Calculations on CuY2LuO6 in P-1, no. 2 with HSE yield a theoretical direct gap Eg^dir of 2.46 eV.
Calculations on PaAlCd2O6 in P2_1/c, no. 14 with HSE yield a theoretical direct gap Eg^dir of 3.94 eV.
With HSE, we obtain for ZnSrBaTeO6 in F-43m, no. 216 a theoretical direct gap Eg^dir of 2.97 eV and a theoretical Eg^SOC of 2.97 eV.
With HSE, we obtain for Ag3DyTe3 in R-3, no. 148 (remark: 4f levels left out) a theoretical direct gap Eg^dir of 1.74 eV.